Calculated properties

rhombohedral Pb2TeS (space group R-3m) was studied in r2SCAN meta-GGA, where its net spin moment equals 0.00 Bohr magnetons per atom.

Within revTPSS, Ti4MoC5 (space group R-3m) is found to have a net spin moment of 0.00 Bohr magnetons per atom.

Within HSE06+D3, tetragonal AgZn2InTe4 (space group I-42m) is found to have a net spin moment of 0.00 Bohr magnetons per atom.

c-Zr3N4 (space group I-43d) was studied in HSE06 hybrid DFT, where its net spin moment equals 0.00 Bohr magnetons per atom.

AcFeN2 (space group P4/nmm) was studied in r2SCAN+rVV10, where its net spin moment equals 0.00 Bohr magnetons per atom.

Within revTPSS, hexagonal NbGe2 (space group P6_222) is found to have a net spin moment of 0.00 Bohr magnetons per atom.

monoclinic La2HgO4 (space group C2/m) was studied in HSE06 hybrid DFT, where its net spin moment equals 0.00 Bohr magnetons per atom.

Within HSE06+D3, trigonal Zr3Te2S4 (space group P-3m1) is found to have a net spin moment of 0.00 Bohr magnetons per atom.

monoclinic Al2SeS2 (space group Cc) was studied in r2SCAN meta-GGA, where its net spin moment equals 0.00 Bohr magnetons per atom.

Within r2SCAN0, Y8MnAl7O24 (space group P-1) (remark: the magnetic order is undecided) is found to have a net spin moment of 0.10 Bohr magnetons per atom.

PbCN2 (space group Pnma) was studied in r2SCAN+rVV10, where its net spin moment equals 0.00 Bohr magnetons per atom.

Ni2TaGa (space group Fm-3m) was studied in r2SCAN meta-GGA, where its net spin moment equals 0.00 Bohr magnetons per atom.

Within r2SCAN meta-GGA, tetragonal Zr2TaGe2 (space group P4/mbm) is found to have a net spin moment of 0.00 Bohr magnetons per atom.

monoclinic Te2O5 (space group P2_1) was studied in HSE06+D3, where its net spin moment equals 0.00 Bohr magnetons per atom.

Within r2SCAN+rVV10, tetragonal K2BaTa2O7 (space group I4/mmm) is found to have a net spin moment of 0.00 Bohr magnetons per atom.

Within r2SCANh, triclinic LaBi7Ti16O44 (space group P1) is found to have a net spin moment of 0.00 Bohr magnetons per atom.